Simulation summary

Crystal; System; Theory; Remark; Calculated dopant-induced band-gap change ΔEg between host-derived band edges [eV]
α-Ga₂O₃ (R-3c) doped with Sn on 3.12% of the Ga sites (1.3×10²¹ cm⁻³); periodic array of neutral dopants, at the undoped r2SCAN lattice, no spin-orbit coupling; LAK on r2SCAN geometries; the same calculation in HSE06 missed its lab check; -0.060
BP:C (F-43m, [C] = 1.3×10²¹ cm⁻³, 3.12% of the B sublattice); periodic array of neutral dopants, at the undoped r2SCAN lattice, no spin-orbit coupling; TASK on r2SCAN geometries; the same calculation in HSE06 missed its lab check; -0.056
cubic SrTiO3 (Pm-3m) with Ta on 6.25% of the Ti sites (1.0×10²¹ cm⁻³); periodic array of neutral dopants, at the undoped r2SCAN lattice, no spin-orbit coupling; HSE06 on r2SCAN geometries; "this method missed its lab check; forms that distort the whole host were lower"; 0.090
BAs:Mg (F-43m, [Mg] = 2.3×10²¹ cm⁻³, 6.25% of the B sublattice); periodic array of neutral dopants, at the undoped r2SCAN lattice, no spin-orbit coupling; LAK on r2SCAN geometries; the same calculation in HSE06 missed its lab check; -0.283
MgZnO₂:Nb (Pmc2₁, No. 26) with Nb substituting for 3.12% of the Zn (6.6×10²⁰ cm⁻³); ordered alloy, periodic array of neutral dopants, at the undoped r2SCAN lattice, no spin-orbit coupling; LAK on r2SCAN geometries; the same calculation in HSE06 missed its lab check; 0.004
InGaZnO₄:Tl (R3m, 11.1% substitution on the Zn site, [Tl] = 1.4×10²¹ cm⁻³); crystal with Ga and Zn in separate layers, periodic array of neutral dopants, at the undoped r2SCAN lattice, no spin-orbit coupling; HSE06 on r2SCAN geometries; this method missed its lab check; -0.349
AlSb (F-43m) at a substitutional Be doping level of 2.7×10²⁰ cm⁻³ (Al-site dopant fraction x = 1.56%); periodic array of neutral dopants, at the undoped r2SCAN+rVV10 lattice, no spin-orbit coupling; DFT-r2SCAN; the same calculation in HSE06 missed its lab check; -0.015
anatase TiO₂ (I41/amd) doped with Ce on 6.25% of the Ti sites (1.8×10²¹ cm⁻³); periodic array of neutral dopants, at the undoped r2SCAN lattice, no spin-orbit coupling; DFT-r2SCAN; "the same calculation in HSE06 missed its lab check; other states lie between the host-like edges"; 0.058
InGaZnO4 (R3m) with Sc on 6.25% of the Zn sites (7.7×10²⁰ cm⁻³); crystal with Ga and Zn in separate layers, periodic array of neutral dopants, at the undoped r2SCAN lattice, no spin-orbit coupling; TASK on r2SCAN geometries; the same calculation in HSE06 missed its lab check; 0.054
heavily lead-doped 3C-SiC (F-43m) with 1.56% silicon-site substitution (7.6×10²⁰ cm⁻³); periodic array of neutral dopants, at the undoped r2SCAN lattice, no spin-orbit coupling; TASK on r2SCAN geometries; the same calculation in HSE06 missed its lab check; -0.008
ZnSe:Li (F-43m, [Li] = 1.4×10²¹ cm⁻³, 6.25% of the Zn sublattice); periodic array of neutral dopants, at the undoped r2SCAN lattice, no spin-orbit coupling; LAK on r2SCAN geometries; the same calculation in HSE06 missed its lab check; 0.128
In-doped Zn₂SnO₄ (P₄₁₂₂), 6.25% In_Zn, 1.5×10²¹ cm⁻³; periodic array of neutral dopants, site beside 6 O, at the undoped r2SCAN lattice, site symmetry 2, no spin-orbit coupling; DFT-r2SCAN; "the same calculation in HSE06 missed its lab check; another form is close in energy, and other methods may prefer it"; -0.058
W-substituted R3m InGaZnO₄ (Zn-site fraction 4%, dopant density 4.9×10²⁰ cm⁻³); crystal with Ga and Zn in separate layers, periodic array of neutral dopants, at the undoped r2SCAN lattice, site symmetry 3m, no spin-orbit coupling; TASK on r2SCAN geometries; the same calculation in HSE06 missed its lab check; -0.040
InAlP2 (P-4m2) with Si on 3.12% of the Al sites (3.4×10²⁰ cm⁻³); ordered alloy, periodic array of neutral dopants, at the undoped r2SCAN lattice, no spin-orbit coupling; DFT-r2SCAN; the same calculation in HSE06 missed its lab check; -0.027
AlAs:Mg (F-43m, [Mg] = 1.4×10²¹ cm⁻³, 6.25% of the Al sublattice); periodic array of neutral dopants, at the undoped r2SCAN lattice, no spin-orbit coupling; DFT-r2SCAN; the same calculation in HSE06 missed its lab check; -0.018
2H-WS2 (P63/mmc) with Ti on 4.17% of the W sites (7.7×10²⁰ cm⁻³); bulk layered crystal, periodic array of neutral dopants, at the undoped r2SCAN+rVV10 lattice, no spin-orbit coupling; r2SCAN on r2SCAN+rVV10 geometries; "not checked against measurements; its carriers just fill a band of the ordered array, and might be free in a random alloy"; -0.099
InSb (F-43m) at a substitutional Sn doping level of 4.5×10²⁰ cm⁻³ (In-site dopant fraction x = 3.12%); periodic array of neutral dopants, at the undoped r2SCAN+rVV10 lattice, no spin-orbit coupling; DFT-r2SCAN; the same calculation in HSE06 missed its lab check; -0.067
HfS2 (P-3m1) with Re on 11.1% of the Hf sites (1.7×10²¹ cm⁻³); bulk layered crystal, periodic array of neutral dopants, at the undoped r2SCAN+rVV10 lattice, no spin-orbit coupling; TASK on r2SCAN+rVV10 geometries; "not checked against measurements; other states lie between the host-like edges"; -0.017
GaAs:Hf (F-43m, [Hf] = 1.4×10²¹ cm⁻³, 6.25% of the Ga sublattice); periodic array of neutral dopants, at the undoped r2SCAN lattice, no spin-orbit coupling; TASK on r2SCAN geometries; not checked against measurements; 0.338